DFT results

[r2SCAN meta-GGA] GaAs (gallium arsenide) [F4̄3m, #216], perfect dislocation with an angle of 60° between Burgers vector and line direction, Burgers vector 1/2⟨110⟩, line along ⟨110⟩, glide plane (111), core structure: Ga core: glide set, with a 5/7 ring and a single period; As core: glide set, with a 5/7 ring and its core atoms paired along the line, dipole array with cores 20 Å apart (remark: not checked against measurements): d_min(Ga-As) at the Ga core = 2.38 Å, d_max(Ga–As) at the Ga core = 2.65 Å, d(Ga-Ga) at the Ga core = 2.42 Å